Computed values

Within r²SCAN on r²SCAN+rVV10 geometries, the reaction Al-O + H2O → Al-OH + H-O of one molecule with one Al-O bond in Al3O3N (amorphous) (one representative 1.72 Å bond, attacked Al coordinated by 3 O and 1 N, leaving O by 3 Al at 109° and 144° to that bond) (remark: not checked against measurements; a learned potential made the glass; other bonds change too; the search is unsure in glasses with a metal; includes a lasting rearrangement of the glass) is found to have an energy of the pre-reaction complex relative to the gas-phase molecule and the bare glass of 1.38 eV.